DFT results

crystal; system; functional; remark; base-10 logarithm of the rate constant for desorption of the intact molecule in s⁻¹ at 250 °C
β-Si₃N₄(0001) slab carrying 6.0 OH and 6.0 NH surface groups per nm²; "MoCl5 adsorbed on a full inhibitor layer of (dimethylamino)trimethylsilane (bound by SiMe3(NMe2) + H* → SiC3H9* + C2H7N; 2.0 per nm²), simulation cell cross-section 1.50 nm²"; transition-state theory on optB88-vdW//r²SCAN+rVV10; "not checked against measurements; the slab has a lower form; with estimated vibrations"; 12.2